Computed values

MoO(C2H5)Cl3 adsorbed on Mo(110) by r2SCAN+rVV10//rev-vdW-DF2 (remark: the same calculation in rev-vdW-DF2 missed its lab check; some starts fell apart, so it may be short-lived) → energy of formation from Mo(s), CH4(g), HCl(g), H2O(g) and H2(g) -4.53 eV
CoH adsorbed on Al/Co-terminated CoAl(110) by rev-vdW-DF2 (remark: this method missed its lab check) → E_form (ref. Co(s), H2(g)) 0.62 eV